## midpoint geometry between the AbA-BcB and AbA-CaC stacking orders of R-type bilayer WSe2, sites labeled bottom to top, uppercase for anions, carriers induced equally by top and bottom gates, Fermi-Dirac occupations at 300 K, frozen geometry
rev-vdW-DF2 results
remark: not checked against measurements
electronic free energy relative to AbA BcB stacking with 3×10¹³ electrons per cm²: 16.22 meV per unit cell

## bilayer of WSSe (S-W-Se from the bottom) on WSSe (Se-W-S from the bottom) midway between AbA BcB and AbA CaC stacking, sites labeled bottom to top, uppercase for anions, carriers induced equally by top and bottom gates, Fermi-Dirac occupations at 300 K, frozen geometry
r2SCAN+rVV10 results
remark: not checked against measurements
electronic free energy relative to AbA BcB stacking with 3×10¹³ electrons per cm²: 15.17 meV per unit cell